First-principles data

According to HISS, a vacancy–N defect pair (Vac_O–N_O) in monoclinic hafnium(IV) oxide (P2_1/c) (at O sites with 4 Hf neighbors (average 2.20 Å) and 3 Hf neighbors (average 2.08 Å), spin moment 0 μB in the +1 charge state and 1 μB in the 0 charge state) (remark: the host also self-traps holes; such values missed their lab check) has a photon energy of vertical emission on hole capture at charge 0, if radiative of 3.40 eV and an optical ionization energy (vertical) for hole detrapping from charge +1 of 5.91 eV.

At the HSE06 on r2SCAN geometries level, an O atom (bonded to 2 In and 2 Zn; 2.72 Å from the defect) at an O vacancy (charge +2; the missing O was bonded to 4 In; nearest metals In at 2.3 Å, In at 2.5 Å, In at 2.7 Å, In at 2.8 Å and Zn at 3.1 Å) in amorphous In-Zn-O with In:Zn = 1:1 (remark: such values missed their lab check; a learned potential made the glass; includes a lasting rearrangement of the glass) shows a ¹⁷O quadrupole coupling C_Q (eQV_zz/h) of 1.65 MHz.

At the r2SCAN on HSE06 geometries level, a Zn–In defect pair (Zn_Ga–In_Ga) in hexagonal gallium mononitride (charge 0, spin 1/2, about Cs symmetry, nucleus: In with 4 N at 2.10 to 2.12 Å, part of the defect, 5.0 Å from the atom with the most spin) shows a NQCC of ¹¹⁵In of 40.1 MHz and an atomic spin population (Voronoi partitioning) of 0.003 electrons.

At the r2SCAN+rVV10//rev-vdW-DF2 level, RuCl4 adsorbed on the Al-terminated (100) face of RuAl after preadsorption of 6.5 CH3 species per nm² (surface cell area 1.07 nm²) (remark: the same calculation in rev-vdW-DF2 missed its lab check on clean surfaces; the layer rearranges into a higher form than its reference, and a lower one may exist; may be bound too weakly, as this method favours another spin) shows a chemisorption or physisorption energy (negative if bound) of -2.94 eV and a weakening of adsorption relative to the clean surface (positive if weaker) of 4.10 eV.

According to GGA-PBEsol, wurtzite ZnO co-doped with Na (8.33% of cation sites) and In (8.33% of cation sites) (zero stress, single Zn40Na4In4O48 SQS, homogeneous polarization switching via the nonpolar h-BN-like phase) (remark: not checked against measurements) has a ferroelectric switching barrier of 76.4 meV per formula unit, a ΔE(reversed − initial), same dopant site occupancy of 7.1 meV per formula unit and a ferroelectric polarization P_s along c, half of the total reversal 2P_s of 79.1 μC cm⁻².

According to PBEsol on HSE06 geometries, interstitial H (charge +1; 2.6 Å into the amorphous Al2O3 from the interface at the Ga face (0001) of GaN; nearest its centre are H at 0.0 Å, O at 1.0 Å and Al at 2.3 Å) in a stack of Al2O3 on GaN(0001) (remark: atoms' shifts narrowly missed their lab check; one small model of the interface; the glass has partly ordered) has a defect-induced chemical shift of the aluminum 2p binding energy (initial state, one atom, higher-valued of 2 environments at 3.2 Å from the defect centre) of 0.50 eV, a defect-induced initial-state Al 2p core-level shift for one atom 3.3 Å from the defect center of 0.30 eV and a defect-induced initial-state O 1s core-level shift for one atom 3.3 Å from the defect center of 0.49 eV.

According to HISS, Be on the Zr site (Be_Zr) in m-zirconium(IV) oxide (spin-polarized, total moment 0 μB at charge state 0 and 1 μB at charge state -1, not the lowest-energy structure but a metastable one at charge state 0) (remark: it has rearranged away from the named sites; the same atoms are lower as another defect; one charge is never the lowest (negative U)) has an offset ΔQ of the potential energy curve minima for charge states 0 and -1 of 4.27 amu^½ Å and a max. atomic displacement, 0/-1 of 0.50 Å.

At the rev-vdW-DF2 level, cyclo[CH2CH2CH2CH2CH2] adsorbed on Ir(100) (remark: this method missed its lab check) shows a chemisorption or physisorption energy (negative if bound) of -0.69 eV and a formation energy relative to CH4(g) and H2(g) of 2.77 eV.

According to transition-state theory with Eckart tunneling on ωB97M-V//ωB97X-D3(BJ), WOF4 + GeH4 → WH(O)F3 + GeH3F (gas-phase ligand exchange) (remark: not checked against measurements) has a log10 of the fraction of collisions leading to reaction at 100 °C (high-pressure limit) of -18.6, a log10 of the fraction of collisions leading to reaction at 200 °C (high-pressure limit) of -15.5, a log10 of the fraction of collisions leading to reaction at 300 °C (high-pressure limit) of -13.4 and a log10 of the fraction of collisions leading to reaction at 400 °C (high-pressure limit) of -12.0.

At the RPBE//rev-vdW-DF2 level, HCOOH* → COOH* + H* on Rh(111) precovered with 9.9 F/nm² (surface cell area 1.01 nm²) (remark: not checked against measurements) shows an energy of reaction with all species adsorbed separately of 0.52 eV.

According to HSE06+rVV10 on r2SCAN+rVV10 geometries, a single Ti adatom on suspended single-layer 1H-MoS2 containing one S vacancy in its upper face, at 2% biaxial tension (remark: not checked against measurements; assumes that the spin changes freely) has an out-of-plane diffusion barrier across the sheet from the top side, from the landing site of 3.49 eV and a through-sheet diffusion barrier from below, starting at the landing site of 1.89 eV.

At the DD-r2SCAN level, Ca on Al's site next to interstitial Cu in alpha-Al2O3 (R-3c) (in its lowest form at each charge) (remark: not checked against measurements) shows a defect relaxation volume for q = 0 of 21.6 Å3, a slope of the defect formation energy versus biaxial strain in the (001) plane (tensile positive) for charge state 0 of -632 meV/% and a strain derivative of the defect formation energy under uniaxial tension along [100], charge state 0 of -223 meV/%.

According to r²SCAN, an In atom (bonded to 6 O at 2.07 to 2.48 Å) in amorphous phase of In-Ga-Zn-O with 2:1:3 cation stoichiometry (sample 5, generated by quenching, no defect introduced) (remark: such values missed their lab check, which had only other elements; a learned potential made the glass) has an indium-115 quadrupolar coupling C_Q of 181 MHz and an asymmetry η_Q of the quadrupole coupling tensor of 0.36.

At the binary-encounter-Bethe (BEB) theory on G0W0 levels//ωB97X-D3(BJ) level, gaseous W(CO)3(N2) (name: tricarbonyl(dinitrogen)tungsten) (remark: not checked against measurements) shows a k_iz (Maxwellian, T_e = 2 eV) of 1.2e-15 m³/s, a k_iz (Maxwellian, T_e = 3 eV) of 6.6e-15 m³/s, a k_iz (Maxwellian, T_e = 5 eV) of 3.2e-14 m³/s and a k_iz (Maxwellian, T_e = 10 eV) of 1.4e-13 m³/s.

According to transition-state theory on r2SCAN+rVV10 with PBEsol's prefactor, a lone Rh adatom at a step of Nb(110) whose edge runs along a close-packed row (remark: this method missed its lab check on barriers; the program warned about an electronic state; the slab's magnetism may be an artefact) has a jump rate per path over the step edge to the lower terrace at 25 °C of 2e-11 s⁻¹, a jump rate per path over the step edge to the lower terrace at 100 °C of 7.9e-07 s⁻¹, a jump rate per path over the step edge to the lower terrace at 250 °C of 0.14 s⁻¹ and a jump rate per path over the step edge to the lower terrace at 400 °C of 110 s⁻¹.

According to HISS, N on O's site with added H near the interface of amorphous SiO2 on amorphous InGaZnO4 (model 2) (a-InGaZnO4 side of interface 2, d = 3.5 Å) (remark: one site in one model; includes a wider rearrangement of the stack; the passivant doesn't stay bonded at the defect; not checked against measurements) has a detachment energy of hydrogen as a free atom, with the charge state staying at +2 of 3.89 eV and a detachment energy of hydrogen as a free atom, with the charge state staying at +1 of 5.12 eV.

At the HISS level, a Ga dangling bond (backed by three N) with added OH near the interface of HfO2 on GaN(0001) (0.7 Å deep in GaN, interface 1, Ga-face (0001) GaN/HfO2) (remark: one site in one model; the site was built around H, so may be tight; a lower structure may be missing; the passivant also bonds to other atoms; its depth differs with its charge; not checked against measurements) shows a passivation reaction energy (exothermic negative), exchanging atoms with O2 and H2 gas molecules, Fermi level at mid-gap of GaN of -3.45 eV and a passivation energy ΔE_pass with H2O as precursor and 1/2 H2 as by-product (negative = exothermic), E_F at midgap of GaN of -0.70 eV.

According to PBEsol on HSE06 geometries, B on C's site next to Mg on C's site in C (Fd-3m) (charge 0, spin 1/2, about Cs symmetry, nucleus: B with 3 C at 1.52 Å and 1 Mg at 1.88 Å, part of the defect, 3.24 Å from the atom with the most spin) has a ¹¹B isotropic HFCC of -3.62 MHz, a ¹¹B anisotropic hyperfine constant b (A∥ = a + 2b) of 0.53 MHz, a C_Q(¹¹B) of 4.58 MHz and an atomic spin population (Voronoi partitioning) of 0.000 electrons.

At the DD-PBE0 on r2SCAN geometries level, cobalt interstitial in hydrogenated SiCN glass, 21 at.% hydrogen (defect charge -1, E_F at mid-gap, mean over cells (lowest-energy site in each)) (remark: not checked against measurements; the glass is a bond-switching model; the guest binds to a flaw of the glass in some cells; the glass settled further in some cells) shows an E_sol vs. isolated Co atom of -2.38 eV.

At the ωB97M-V/SMD//B3LYP-D4 level, aqueous acid hydrolysis of the Si-H bond of Si(SiH3)2(OH)-H, a cluster model of silicon, with H3O⁺ (explicit solvation by 3 extra waters, 1 molar etchant, direct channel, not via an adduct) (remark: this method missed its lab check; the change with temperature is unreliable; probably too high, as the hydronium must stay beside the bond) shows an overall free-energy barrier ΔG‡ (80 °C, largest climb from the reactants or any earlier minimum) of 125.6 kJ/mol, a log10 of the pseudo-first-order Eyring rate constant per bond in s⁻¹ at 80 °C and 1 mol/L etchant of -5.7, an overall free-energy barrier ΔG‡ (160 °C, largest climb from the reactants or any earlier minimum) of 140.3 kJ/mol and a log10 of the pseudo-first-order Eyring rate constant per bond in s⁻¹ at 160 °C and 1 mol/L etchant of -4.0.

At the r2SCAN with a full core hole level, an O atom (neighbours In at 2.08 Å (which has 5 O), In at 2.10 Å (4 O), In at 2.17 Å (6 O); 2.85 Å from the defect) at an O vacancy (charge 0; the missing O was bonded to 1 In, 1 Ga and 2 Zn; nearest metals Ga at 1.7 Å, Zn at 1.7 Å, In at 2.6 Å, Zn at 2.8 Å and Ga at 3.7 Å) in non-crystalline InGaZnO4 formed by cooling at 3 kelvin per picosecond (1 eV smearing, energy calibration from the experimental ZnO peak position) (remark: such values missed their lab check; a learned potential made the glass) shows an onset energy of the oxygen K-edge NEXAFS spectrum at the 0.25 Mb level of 531.04 eV, a centroid energy of the O K-edge absorption spectrum between 528 and 548 eV of 538.04 eV, a X-ray absorption peak energy E_p (O K edge, 1st of 4 peaks) of 532.9 eV, a hν at the 2nd of 4 O K-edge absorption maxima of 535.3 eV, an O K-edge XAS peak energy E_peak (3rd of 4) of 538.7 eV and a X-ray absorption peak energy E_p (O K edge, 4th of 4 peaks) of 546.6 eV.

According to rev-vdW-DF2, the band of the antisymmetric deformation of CH3 bonded to three Ru (2 modes per cell) at the reacting site after the step SiMe3* → SiMe2* + Me* (earlier: SiMe3(NMe2) dissociates at its bond to NMe2) on bare Ru(0001) (1.0 nm² cell) (remark: not checked against measurements; the product may have lower forms) has an IR band intensity per simulation cell (electric field along the surface normal) of 0.0 km/mol.

At the HSE level, Mg on the Ge site (Mg_Ge) in alpha-quartz germanium(IV) oxide (spin-polarized, total moment 0 μB at charge state 0 and 1 μB at charge state -1, not the lowest-energy structure but a metastable one at charge state -1) (remark: it has rearranged away from the named sites) shows an offset ΔQ of the potential energy curve minima for charge states 0 and -1 of 6.19 amu^½ Å and a max. atomic displacement, 0/-1 of 0.83 Å.

According to ωB97M-V/SMD//B3LYP-D4, the aqueous cleavage of the Si-O bond of Si(NH2)(OH)2-OSiH3 (a cluster model of silicon oxynitride) by water (helped by NH3) (3 further explicit waters, etchant at 1 mol/L, associative path) (remark: this method missed its lab check; probably overstates the barrier, as another protonated group would leave first) has a largest free energy barrier at 25 °C measured from the reactants or any preceding on- or off-pathway minimum of 62.1 kJ/mol, a log10 of the pseudo-first-order Eyring rate constant per bond in s⁻¹ at 25 °C and 1 mol/L etchant of 1.9 and a log k_2 (Eyring, per bond, k_2 in M⁻¹ s⁻¹, 25 °C, infinite dilution) of 2.5.

According to r²SCAN, Y on Al's site next to interstitial H in wurtzite AlN (P63mc) (charge -1, Cs symmetry, atom: the defect's H, with 2 Al and 1 Y as neighbours) has a largest principal self-force constant with all other atoms frozen of 11.5 eV/Å², a middle eigenvalue of the on-site force-constant matrix with all other atoms held fixed of 8.44 eV/Å², an on-site force constant along the softest direction (all other atoms fixed) of 5.90 eV/Å² and a decrease in harmonic zero-point energy on replacing hydrogen with deuterium of 82 meV.

According to collision theory for hard spheres 5 Å across, the insertion channel of the gas-phase SiHCl + TiCl4 reaction leading to Ti(SiHCl2)Cl3 (remark: not checked against measurements; no saddle was found, and the real rate may be far lower; may be far slower at low pressure) has an upper limit to log₁₀ k at 100 °C (high-pressure limit, k in cm³ molecule⁻¹ s⁻¹) of -9.5, an upper limit to log₁₀ k at 200 °C (high-pressure limit, k in cm³ molecule⁻¹ s⁻¹) of -9.4, an upper limit to log₁₀ k at 300 °C (high-pressure limit, k in cm³ molecule⁻¹ s⁻¹) of -9.4 and an upper limit to log₁₀ k at 400 °C (high-pressure limit, k in cm³ molecule⁻¹ s⁻¹) of -9.4.

At the HSE level, Ir on Al's site in MgAl2O4 spinel (Fd-3m) (remark: this charge state isn't settled) shows a nearest-neighbor Ir-O distance (charge state -1) of 2.08 Å, an Ir dopant offset from the lattice site at q = -1 of 0.00 Å, a nearest-neighbor Ir-O distance (charge state -2) of 2.08 Å and an Ir dopant offset from the lattice site at q = -2 of 0.03 Å.

At the rev-vdW-DF2 level, the reaction SiH2Cl2* → SiHCl2* + H* on Si-terminated tetragonal WSi2(112) precovered with 4.0 N(CH3)2 per nm² (1.24 nm² cell) (remark: this method missed its lab check on clean surfaces' barriers; the barrier may be too high, as the path starts above the reactants' lowest state; it binds differently on the clean surface) shows a TS energy shift, covered minus clean surface, gas-referenced of 0.70 eV.

At the rev-vdW-DF2//r2SCAN+rVV10 level, the ligand transfer O* + COF2 → O-COF* + F*, which hands F to a top Ti atom (originally bonded to 5 O) on adsorbate-free rutile-type TiO2(110) (1.15 nm² surface cell) (remark: not checked against measurements; sensitive to the slab's thickness) shows a reaction barrier with respect to the adsorbed reactant of 0.82 eV, an energy of the transition state relative to the isolated reactants of -0.15 eV and a barrier height for the reverse reaction of 2.05 eV.

At the ωB97M-V//r2SCAN+rVV10 level, the reaction O-AlMe2* + O3 → O-AlMe(OOOMe)* (oxidant's insertion; following O-H* + AlMe3 → O-AlMe2* + CH4; the grafted Al is bonded to one O and one OH of the surface) on α-cristobalite SiO2(101) surface with a single-silanol density of 4.9 nm⁻² (1.63 nm² surface cell) (remark: not checked against measurements) shows an E(product) − E(separated reactants) of -3.46 eV and an E_rxn at the most stable site found (product vs. separated reactants) of -3.95 eV.

According to GGA-PBEsol, YPtGe2 (Immm) (r2SCAN-relaxed structure, a < b < c) has an a-axis ρ₀λ figure of merit in the constant-mean-free-path approximation of 18.4 ×10⁻¹⁶ Ω m², a b-axis ρ₀λ figure of merit in the constant-mean-free-path approximation of 39.9 ×10⁻¹⁶ Ω m², a resistivity–mean free path product for transport along c, constant-λ approximation of 22.2 ×10⁻¹⁶ Ω m² and a ρλ product (constant mean free path, from the direction-averaged conductivity) of 24.1 ×10⁻¹⁶ Ω m².

At the r²SCAN level, a H–Si defect pair (H_i–Si_Hf) in zircon-type hafnium(IV) silicate (charge +1, atom: O with 1 H at 1.00 Å, 1 Si at 1.66 Å and 1 Hf at 2.38 Å, 1.0 Å from the defect) shows a ground-state q_Bader(O) of -1.50 e and a Δq_Bader(O) relative to the pristine bulk of -0.02 e.